Calculated properties

beryllium and titanium co-doped GaN, hexagonal BN-like polymorph with planarity enforced, 12.5% and 12.5% of cation sites respectively, zero pressure, one Ga36Be6Ti6N48 SQS
functional: HSE06 on r2SCAN+rVV10 geometries
remark: not checked against measurements
highest filled level relative to the wurtzite phase's (aligned at the anions): 0.70 eV
lowest empty level relative to the wurtzite phase's (aligned at the anions): 0.41 eV